r²SCAN gives MgZnSnO<sub>4</sub> in No. 95 a net moment of 0.0 μB/atom.

r²SCAN gives a (112)-oriented surface of Ti<sub>2</sub>BeB<sub>3</sub> in No. 25 a surface energy of 3.3 J/m2.

a hydrogen-like model (on r2SCAN's band mass) predicts that a Sb atom occupying a Ti lattice site (Sb<sub>Ti</sub>) in cubic strontium titanium oxide in No. 221 (remark: a hydrogen-like estimate) has a defect's donor level, below the conduction-band bottom of 0.00 eV and a defect's deepest level, from the nearer band edge of 0.00 eV.

HSE06 gives KZnAs in No. 194 a calculated least direct gap of 1.24 eV.

r2SCAN+rVV10 gives MnNbSe<sub>5</sub> in No. 11 a density of 5.84 g/cm³, an energy above competing phases of 7 meV/atom, a cohesive energy of 4.12 eV/atom and a states at Fermi level of 0.33 per eV per atom.

r2SCAN+rVV10 gives Na<sub>3</sub>AlAs<sub>2</sub> in No. 72 a volume of 24 Å³/atom.

r²SCAN gives SrLa<sub>8</sub>MgSi<sub>6</sub>O<sub>26</sub> in No. 143 a shear modulus of 53 GPa and a Young's modulus of 139 GPa.

r2SCAN+rVV10 gives a (001)-oriented surface of tristrontium aluminate in No. 139 an ionization energy of 3.7 eV.